Calculated properties

InBiTa2O8 [I-4] was studied in HSE (remark: doubtful), where its effective mass of electrons equals 0.99 mₑ.